Simulation summary

Crystal & Symmetry & Method & ΔH$_{mix}$ from the Fd$\bar{3}$m end members Ge and Sn [meV atom⁻¹] \\
\hline
ordered Sn$_{0.375}$Ge$_{0.625}$ & P$\bar{4}$3m & GFN1-xTB (tight binding) & -183.4 \\